compound & symmetry & system & functional & remark & result \\
\hline
Ir12CoRu2 & I4/m & - & PET-OMat-S (machine-learned potential) & - & bulk modulus K 317 GPa \\
AlBa3Sb2SO8 & Cm & intermediate pair configuration & SG4 & - & density of states within about 0.4 eV of the Fermi energy 0.098 states/eV per atom \\
Sn2CaSe3 & C2/m & (010) facet, 19.0 Å thick film & HISS & - & EA 4.37 eV \\
SnZn5Sc6 & Cmmm & - & PBEsol & - & density of states within about 0.4 eV of the Fermi energy 0.745 states/eV per atom; Hill shear modulus 41.44 GPa; E_Hill 106.5 GPa; Hill-averaged Poisson ratio 0.285; longitudinal wave velocity of the polycrystalline aggregate 5.088 km/s; polycrystalline shear wave velocity 2.791 km/s \\
Sc5SiSe4 & I4/m & - & optB88-vdW & - & density of states within about 0.2 eV of the Fermi energy 0.519 states/eV per atom \\
CuNiMg2 & Fm-3m & (110) facet, 4.3 Å thick film & optPBE-vdW & - & density of states within about 0.2 eV of the Fermi energy 0.588 states/eV per atom \\
Ga2Sc5Te & Fmmm & neutral missing Sc atom (v_Sc) (12-fold site), 32-atom supercell, referenced to the pure elements & LDA & doubtful: it includes the strain energy of another functional's geometry & defect formation energy 1.90 eV \\
AgHf & P4/nmm & (001) facet, 6.5 Å thick film & HSE06 & - & E_vac − EF 3.96 eV \\
Ru5TaTi4 & P4/mmm & (101) facet, 12.0 Å thick film & HSE06 & doubtful & density of states within about 0.2 eV of the Fermi energy 0.344 states/eV per atom \\
Hf3O & P6322 & - & SG4 & - & theoretical bandgap energy 0.00 eV \\
InBi (indium monobismuthide) & P4/nmm & (100) facet, 9.8 Å thick film & LDA & doubtful: it includes the strain energy of another functional's geometry & specific surface energy 0.56 J/m2 \\
VCrFeSi & F-43m & (110) surface, 4.0 Å film & rMS-RPBEl & doubtful & total magnetic moment per atom 0.70 Bohr magnetons per atom \\